Calculated properties

[r2SCAN molecular dynamics] initially bare TiN(100), then modified (N replaced by 2 O: 5.6 per nm²), recoil ejection of TiO from the surface, kick along the outward normal to the group TiO as a whole with ligands that it shared with its neighbours, which has 3 Ti-N, 2 Ti-O and 1 O-Ti bonds to the surface and whose Ti lies 1.77 Å below the highest atom, 0.71 nm² cell at 0 K, one trajectory after a recoil of 13.95 eV: kinetic energy of the TiO along the normal (at 75.96 fs) = 4.09 eV, kinetic energy of the TiO along the normal (at 91.12 fs) = 3.54 eV, kinetic energy of the TiO along the normal (at 107.36 fs) = 3.07 eV, kinetic energy of the TiO along the normal (at 123.4 fs) = 2.70 eV, kinetic energy of the TiO along the normal (at 142.74 fs) = 2.38 eV, kinetic energy of the TiO along the normal (at 161.24 fs) = 2.25 eV